[HSE] Ca3InO in P63/mmc, (11-20) surface, 6.8 Å film (remark: doubtful: it includes the strain energy of another functional's geometry): surface energy = 0.8 J/m²
[HSE] monoclinic AgAl (100) surface in No. 12, thickness t = 4.1 Å (remark: doubtful: it includes the strain energy of another functional's geometry): surface energy = 1.0 J/m²
[HSE] trigonal ZrNiAuAl (101̄0) surface in No. 164, thickness t = 14.7 Å (remark: doubtful: it includes the strain energy of another functional's geometry): surface energy = 2.2 J/m²
[BEEF-vdW] cubic Co₂AlSi (110) surface in No. 225, thickness t = 5.9 Å (remark: doubtful: it includes the strain energy of another functional's geometry): surface energy = 1.7 J/m²
[HSE] monoclinic Ba₄PI₅ (100) surface in No. 12, thickness t = 10.1 Å: surface energy = 0.1 J/m²
[HSE] tetragonal Fe₂MnGeN (100) surface in No. 140, thickness t = 5.1 Å (remark: not the ground state; doubtful: it includes the strain energy of another functional's geometry): surface energy = 0.9 J/m²
[r2SCAN+rVV10] tetragonal CaCoSb₂ (100) surface in No. 129, thickness t = 8.5 Å (remark: doubtful: it includes the strain energy of another functional's geometry): surface energy = 0.8 J/m²
[GGA-PBEsol] KCl2 in C2/m, (010) surface, 4.3 Å film: surface energy = 0.2 J/m²
[DFT-LDA] orthorhombic LaCo₂Zn₅ (010) surface in No. 71, thickness t = 3.6 Å (remark: doubtful: it includes the strain energy of another functional's geometry): surface energy = 1.5 J/m²
[r²SCAN] trigonal Co₃CuAl₂ (112̄0) surface in No. 156, thickness t = 3.9 Å (remark: doubtful): surface energy = 1.9 J/m²
[PET-MAD-S 1.6+D3(BJ) (machine-learned potential)] NaLi2AgI4 in I-42m, (100) surface, 6.6 Å film: surface energy = 0.4 J/m²
[HSE] IrPt in I41/amd, (001) surface, 15.5 Å film (remark: doubtful: it includes the strain energy of another functional's geometry): surface energy = 2.7 J/m²